Calculated properties

Task: estimate the r2SCAN meta-GGA result for gallium arsenate (I4<sub>1</sub>md, No. 109).
Answer: magnetic moment 0.0 Bohr magnetons per atom

Q: What does r2SCAN meta-GGA give for MgCd4O5 (I4/m)?
A: The magnetic moment is 0.0 Bohr magnetons per atom.

Q: What does r2SCAN meta-GGA give for PtGeTe (P213)?
A: The magnetic moment is 0.0 Bohr magnetons per atom.

Q: What does r²SCAN+rVV10 give for a neutral vacancy on the Zn sublattice (V<sub>Zn</sub>) in ZnBe<sub>3</sub>Te<sub>4</sub> (P3m1, No. 156) (Zn-rich)?
A: The energy of formation is 1.1 eV.

Q: What does HSE06, as a correction to r²SCAN+rVV10 give for MgUO2Cl4(010) surface (No. 12)?
A: The HSE06 depth of the valence band maximum below the vacuum level is 9.03 eV.

Q: What does r2SCAN meta-GGA give for LiSr4BiTe3 (Pbcm) (gap: HSE06, wavelength: 589, thickness: 500)?
A: The computed Kane parameter E<sub>p</sub> for the transition across the lowest direct bandgap is 0.00 eV.

Q: What does HSE06 with spin-orbit coupling give for RbMgBi (P4/nmm)?
A: The offset of the lowest direct bandgap above the fundamental bandgap (HSE06 hybrid functional with spin–orbit interaction) is 0.06 eV and the HSE06 band gap reduction due to spin-orbit coupling is 0.62 eV.

Q: What does r2SCAN meta-GGA give for ordered Ca<sub>2</sub>Ge<sub>0.5</sub>Si<sub>0.5</sub> (100) (P2<sub>1</sub>/m, No. 11) (remark: on (100), N next to Ca, H to Si)?
A: The dissociative chemisorption energy of NH<sub>3</sub> with fragments on neighbouring sites at the r²SCAN level is -1.51 eV.

Task: estimate the r2SCAN meta-GGA result for Ba<sub>3</sub>PdRu<sub>2</sub>O<sub>9</sub> (P6<sub>3</sub>/mmc, No. 194).
Answer: formation energy from the elements -1.9 eV/atom

Task: estimate the r2SCAN meta-GGA result for Nb5Ge3 (I4/mcm).
Answer: mean formation energy of a set of vacancies 1.76 eV

Task: estimate the r2SCAN meta-GGA result for ZrGeSi (010) (Fdd2, No. 43).
Answer: vacuum work function 3.4 eV

Task: estimate the the study of adsorption in HSE06 (starting from r²SCAN's structures) result for the (110) surface of AgCuMgSiS4 (I-4) (slab: large).
Answer: HSE06 adsorption energy of N<sub>2</sub> -0.40 eV

Q: What does GGA-PBEsol give for type-I clathrate Ge<sub>15</sub>P<sub>8</sub>Te<sub>4</sub>?
A: The bulk elastic modulus is 79 GPa.

Q: What does r²SCAN+U give for Sr<sub>3</sub>LaAl<sub>8</sub>Th<sub>4</sub>O<sub>24</sub> (R32, No. 155)?
A: The magnetic moment is 0.0 Bohr magnetons per atom.

Task: estimate the r2SCAN meta-GGA result for CsSc<sub>4</sub>FeIrTe<sub>2</sub> (P4/mmm, No. 123).
Answer: atomic volume 27 Å³/atom

Task: estimate the r2SCAN meta-GGA result for cadmium silicon phosphide (I-42d, No. 122).
Answer: atomic volume 21 Å³/atom

Task: estimate the r2SCAN meta-GGA result for Sr<sub>6</sub>PtTi<sub>5</sub>O<sub>18</sub> (C2/m, No. 12).
Answer: formation energy from the elements -3.2 eV/atom

Q: What does r²SCAN+rVV10 give for CdSb<sub>2</sub>O<sub>6</sub> (P321, No. 150)?
A: The rigidity modulus is 65 GPa and the elastic modulus is 172 GPa.

Q: What does HSE06+D3 give for MgAl<sub>2</sub>Si<sub>2</sub>As<sub>2</sub> (R-3m, No. 166)?
A: The atomic volume is 20 Å³/atom.

Q: What does r2SCAN meta-GGA give for Rh<sub>5</sub>Ru<sub>2</sub>O<sub>12</sub> (P-1, No. 2)?
A: The magnetic moment is 0.0 Bohr magnetons per atom.

Q: What does r2SCAN meta-GGA give for orthorhombic zirconium(IV) nitride?
A: The computed smallest valence-to-conduction band separation at the same k-point is 0.19 eV.
In experiments on Zr3N4 (cubic (c-Zr3N4), I-43d), the band gap is 1.6 eV.

Task: estimate the r²SCAN+rVV10 result for Cs<sub>3</sub>Nb<sub>9</sub>Sb<sub>7</sub> (C2/m, No. 12).
Answer: atomic volume 27 Å³/atom

Q: What does r2SCAN meta-GGA give for Th<sub>3</sub>HfO<sub>8</sub> (111) (Pm-3m, No. 221)?
A: The surface energy γ is 0.8 J/m².

Q: What does r2SCAN meta-GGA give for BePdSe<sub>2</sub> (114) (P4<sub>2</sub>/mmc, No. 131)?
A: The valence band maximum below the vacuum level is 5.9 eV.